DFT results

Within r2SCAN on HSE06 geometries, a complex of the N vacancy and Y on the Al site in wurtzite aluminium nitride (charge +2, spin 1/2, about Cs symmetry, nucleus: Al with 3 N at 1.82 to 1.85 Å, with the most spin, mean of 2 alike) is found to have a quadrupole coupling eQVzz/h of ²⁷Al of 21.4 MHz and a net spin on the atom (in its Voronoi cell) of 0.228 electrons. Within r2SCAN on HSE06 geometries, a complex of the O vacancy and Hf on the Al site in θ-aluminum(III) oxide in C2/m (charge 0, spin 1/2, on the Al site with 6 O at a mean 1.93 Å and the O site with 3 Al at a mean 1.79 Å, about Cs symmetry, nucleus: Al with 4 O at 1.74 to 1.80 Å, 5.07 Å from the atom with the most spin, mean of 2 alike) is found to have a quadrupole coupling eQVzz/h of ²⁷Al of 5.13 MHz and a net spin on the atom (in its Voronoi cell) of 0.004 electrons.